Computed values

We ran GGA-PBEsol on tetragonal dimanganese arsenide (Mn₂As) (P4/nmm) (under uniaxial strain of +2% in the [100] direction) and found that its magnetic moment is 1.62 Bohr magnetons per atom. We ran optB88-vdW on rhombohedral Cd₂HgZnSe₄ (R3m) (remark: doubtful: it includes the strain energy of another functional's geometry) and found that its E_form is -0.48 eV/atom. When hcp metallic silver (P6₃/mmc) (+1% isotropic strain within the (112̄0) plane) is calculated with r²SCAN, the electronic DOS in a window of about ±0.2 eV centered on the Fermi energy is 0.267 states/eV per atom, the average Fermi velocity is 14.36 10⁵ m/s, the strain energy is 1.441 meV per atom and the mean in-plane stress σ∥ (positive = tensile) is 1.496 GPa. We ran GGA-PBEsol on orthorhombic Cs₄BaSr₃As₂Sb₂ (Fmm2) (remark: doubtful) and found that its relative permittivity εr (electronic contribution, averaged over directions) is 6.543 and its direction-averaged n(0) is 2.558. We ran PET-OMat-S (machine-learned potential) on orthorhombic K₂Mg₃SnP₄ (C222) and found that its bulk modulus B0 is 25 GPa. When triclinic ordered BaSe₁.₅S₀.₅ (P1) is calculated with GGA-PBEsol, the volume is 30.9 Å^3/atom. We ran r²SCAN on tetragonal Ag₂SeI₄ (I4/m) (remark: doubtful) and found that its hole effective mass mh* harmonically averaged over directions is 1.604 mₑ. When Mo₂GaC MAX phase (P6₃/mmc) (under uniaxial strain of -2% in the [11̄00] direction) is calculated with HSE, the calculated VBM–CBM gap is 0.00 eV. In experiments on unstrained Mo2GaC (MAX phase, P63/mmc), the band gap is 0 eV (a metal, no gap).